First-principles data

Mg2Rh4InGe [P4/mmm] by r²SCAN → absorption cross section per unit volume of a small sphere in water from 400 to 700 nm 17 μm²/μm³, absorption cross section per unit volume of a small sphere in water from 700 to 1350 nm 5.6 μm²/μm³
ScSn [Pnma] by r²SCAN → absorption cross section per unit volume of a small sphere in water from 400 to 700 nm 13 μm²/μm³, absorption cross section per unit volume of a small sphere in water from 700 to 1350 nm 6.9 μm²/μm³
Y3Ni2Cu9 [Immm] by r²SCAN → absorption cross section per unit volume of a small sphere in water from 400 to 700 nm 19 μm²/μm³, absorption cross section per unit volume of a small sphere in water from 700 to 1350 nm 4.9 μm²/μm³
Y5Ru4Zn [P4/mmm] by r²SCAN → absorption cross section per unit volume of a small sphere in water from 400 to 700 nm 19 μm²/μm³, absorption cross section per unit volume of a small sphere in water from 700 to 1350 nm 7.8 μm²/μm³